Simulation summary

With r²SCAN, we obtain for intermetallic TiTaRh (space group No. 63) an interband imaginary permittivity ε″ at 0.5 eV of 82, an interband imaginary permittivity ε″ at 0.75 eV of 62, an interband imaginary permittivity ε″ at 1 eV of 46, an interband imaginary permittivity ε″ at 1.25 eV of 40, an interband imaginary permittivity ε″ at 1.5 eV of 34 and an interband imaginary permittivity ε″ at 2 eV of 27.
With r2SCAN+rVV10, we obtain for B2 DySb an interband imaginary permittivity ε″ at 0.5 eV of 82, an interband imaginary permittivity ε″ at 0.75 eV of 34, an interband imaginary permittivity ε″ at 1 eV of 18, an interband imaginary permittivity ε″ at 1.25 eV of 9.6, an interband imaginary permittivity ε″ at 1.5 eV of 6.8 and an interband imaginary permittivity ε″ at 2 eV of 5.8.
Calculations on intermetallic Y3Ga4Al4 (space group No. 71) with r²SCAN yield an interband imaginary permittivity ε″ at 3 eV of 19 and an interband imaginary permittivity ε″ at 5 eV of 6.9.
Calculations on Fr3Sn2Br9 (francium tin bromide) (space group No. 164) with r2SCAN+rVV10 yield an interband imaginary permittivity ε″ at 3 eV of 0.50 and an interband imaginary permittivity ε″ at 5 eV of 1.3.
Calculations on intermetallic Hf3NbRu2 (space group No. 123) with r²SCAN yield an interband imaginary permittivity ε″ at 0.5 eV of 44, an interband imaginary permittivity ε″ at 0.75 eV of 37, an interband imaginary permittivity ε″ at 1 eV of 34, an interband imaginary permittivity ε″ at 1.25 eV of 33, an interband imaginary permittivity ε″ at 1.5 eV of 27 and an interband imaginary permittivity ε″ at 2 eV of 24.
With r²SCAN, we obtain for Sc6IrGe2 (scandium iridium germanide) (space group No. 189) an interband imaginary permittivity ε″ at 0.5 eV of 32, an interband imaginary permittivity ε″ at 0.75 eV of 35, an interband imaginary permittivity ε″ at 1 eV of 37, an interband imaginary permittivity ε″ at 1.25 eV of 32, an interband imaginary permittivity ε″ at 1.5 eV of 22 and an interband imaginary permittivity ε″ at 2 eV of 12.
Calculations on intermetallic WFe2Ni2 (space group No. 12) with r²SCAN yield an interband imaginary permittivity ε″ at 0.5 eV of 62, an interband imaginary permittivity ε″ at 0.75 eV of 55, an interband imaginary permittivity ε″ at 1 eV of 52, an interband imaginary permittivity ε″ at 1.25 eV of 50, an interband imaginary permittivity ε″ at 1.5 eV of 39 and an interband imaginary permittivity ε″ at 2 eV of 29.
Calculations on PrIr2B2 (space group Fddd) with r²SCAN yield an interband imaginary permittivity ε″ at 0.5 eV of 50, an interband imaginary permittivity ε″ at 0.75 eV of 23, an interband imaginary permittivity ε″ at 1 eV of 14, an interband imaginary permittivity ε″ at 1.25 eV of 9.6, an interband imaginary permittivity ε″ at 1.5 eV of 9.9 and an interband imaginary permittivity ε″ at 2 eV of 11.
With r²SCAN, we obtain for Ca3MgIn2 (space group Cmmm) an interband imaginary permittivity ε″ at 3 eV of 7.0 and an interband imaginary permittivity ε″ at 5 eV of 2.9.
Calculations on intermetallic RuZn5 (space group No. 71) with r²SCAN yield an interband imaginary permittivity ε″ at 3 eV of 21 and an interband imaginary permittivity ε″ at 5 eV of 14.
Calculations on Sc6Zn2CN (space group No. 225) with r²SCAN yield an interband imaginary permittivity ε″ at 3 eV of 9.9 and an interband imaginary permittivity ε″ at 5 eV of 10.
Calculations on intermetallic TiFeCo2 (space group No. 123) with r²SCAN yield an interband imaginary permittivity ε″ at 0.5 eV of 21, an interband imaginary permittivity ε″ at 0.75 eV of 16, an interband imaginary permittivity ε″ at 1 eV of 12, an interband imaginary permittivity ε″ at 1.25 eV of 14, an interband imaginary permittivity ε″ at 1.5 eV of 19 and an interband imaginary permittivity ε″ at 2 eV of 28.
Calculations on intermetallic YGa (space group No. 221) with r²SCAN yield an interband imaginary permittivity ε″ at 3 eV of 14 and an interband imaginary permittivity ε″ at 5 eV of 4.8.
Calculations on intermetallic BaNi3Ga2 (space group No. 12) with r²SCAN yield an interband imaginary permittivity ε″ at 0.5 eV of 68, an interband imaginary permittivity ε″ at 0.75 eV of 38, an interband imaginary permittivity ε″ at 1 eV of 28, an interband imaginary permittivity ε″ at 1.25 eV of 22, an interband imaginary permittivity ε″ at 1.5 eV of 18 and an interband imaginary permittivity ε″ at 2 eV of 13.
Calculations on intermetallic RhPd2In4 (space group No. 139) with r²SCAN yield an interband imaginary permittivity ε″ at 0.5 eV of 47, an interband imaginary permittivity ε″ at 0.75 eV of 21, an interband imaginary permittivity ε″ at 1 eV of 11, an interband imaginary permittivity ε″ at 1.25 eV of 9.3, an interband imaginary permittivity ε″ at 1.5 eV of 8.9 and an interband imaginary permittivity ε″ at 2 eV of 8.9.
With r²SCAN, we obtain for intermetallic TaAl28 (space group No. 217) an interband imaginary permittivity ε″ at 3 eV of 10 and an interband imaginary permittivity ε″ at 5 eV of 2.5.